Simulation summary

S substituting for Cl (site 1 of 2) in Na2CdSnCl6 in R3 (1 in 24) was studied in LDA (remark: doubtful: it includes the strain energy of another functional's geometry), where its substitutional energy equals 2.5 eV. ScCrAs₂ in R3̄m, #166 was studied in LDA (remark: doubtful: it includes the strain energy of another functional's geometry), where its ΔE_f equals -0.7 eV per atom. Within GGA-PBEsol, a Mn₂Ge(101̄0) slab in P6₃/mmc, #194 (slab thickness = 3.6 Å) is found to have an electronic density of states near the Fermi level (within about 0.2 eV) of 1.131 states/eV per atom, a spin polarization around the Fermi energy of -27.65 % and a maximum site-projected spin moment of 3.284 μ_B. Mg₇AgSi₄ in Cm, #8 (middle dopant–dopant configuration) was studied in LDA (remark: doubtful: it includes the strain energy of another functional's geometry), where its binding energy E_b of the defect pair (negative for attraction) equals 0.747 eV. Within r²SCAN, Mo substituting for Sc in Sc2SbTe in R-3m (1 in 14) is found to have a substitutional energy of 4.0 eV. A Cd-on-Co substitution (CdCo) in Co₂ZrSi₂ in I4/mmm, #139 (Cd doping level: 10%) was studied in r2SCAN+rVV10+SOC, where its electronic density of states near the Fermi level (within about 0.4 eV) equals 0.557 states/eV per atom. Pt₂Te₃ in R3̄m, #166 was studied in HSE, where its electronic density of states near the Fermi level (within about 0.4 eV) equals 0.224 states/eV per atom. Mg substituting for Zn (site 3 of 3) in Zn2SiO4-V in Imma (1 in 8) was studied in GGA-PBEsol, where its computed widest gap in the density of states around E_F equals 2.516 eV and its computed HOMO-LUMO energy gap ΔE_HL equals 2.516 eV. In experiments on undoped Zn2SiO4 (willemite, R-3), the band gap is 5.4 eV. Within r2SCAN+D3(BJ)-ATM, an In-on-Sr substitution (InSr) in Sr₃ScRhO₆ in R3̄c, #167 (substituted fraction x = 1/12) is found to have a computed widest gap in the density of states around E_F of 1.324 eV and a computed HOMO-LUMO energy gap ΔE_HL of 0.411 eV. Bi substituting for Sn in a sheet of TiNiSnS3 (1 in 6) was studied in LDA (remark: doubtful: it includes the strain energy of another functional's geometry), where its substitutional energy equals 0.4 eV. Co substituting for Ni (next to 12 Ni) in CrNi3 in P4/mmm (1 in 27) was studied in GGA-PBEsol, where its electronic density of states near the Fermi level (within about 0.4 eV) equals 1.427 states/eV per atom, its spin polarization around the Fermi energy equals -11.93 % and its maximum site-projected spin moment equals 1.613 μ_B. Within HSEsol, a P-on-N substitution (PN) (next to 6 Mo) in Ti₂Mo₆CN₃ in C2, #5 (substituted fraction x = 1/9) is found to have an electronic density of states near the Fermi level (within about 0.4 eV) of 0.375 states/eV per atom. Within r²SCAN, a PtPd₂Te₃Se₃(112̄0) slab in P3m1, #156 (slab thickness = 5.9 Å) is found to have a surface energy per unit area of 0.7 J/m^2. a BaIr₂As₂(100) slab in I4/mmm, #139 (slab thickness = 8.1 Å) was studied in HISS+SOC, where its computed band gap equals 0.0 eV. a Nb₂Ru₆B(111) slab in Fm3̄m, #225 (slab thickness = 18.2 Å) was studied in GGA-PBEsol, where its surface energy per unit area equals 3.0 J/m^2. Within r²SCAN, Ti₂NAs in R3m, #160 is found to have an electronic density of states near the Fermi level (within about 0.4 eV) of 0.260 states/eV per atom.